First-principles data

* magnetite (Fe3O4) (Fd-3m), Re substituting for Fe (6-fold site), 8.33% Re: GGA-PBEsol (remark: doubtful) D(E) averaged from about 0.4 eV below to about 0.4 eV above E_F 0.773 states/eV per atom, degree of spin polarisation around E_F -55.43 %, total magnetization of the cell 46.91 μB, largest local spin magnetic moment μ_spin 3.757 μB
* monoclinic Zr4Mo4Si3Ge (#6): r²SCAN E_form -0.7 eV atom⁻¹